First-principles data

formula, space group, case, functional, result
SrLaCuO4, I4mm, "(100) surface, 3.8 Å film", LDA, EA 4.58 eV
NbW2Si6, C2/m, "(001) face, 4.5 Å film", PBE, average nearest-neighbour interatomic distance 2.556 Å; film thickness (nucleus to nucleus) 3.464 Å; shortest interatomic contact 2.528 Å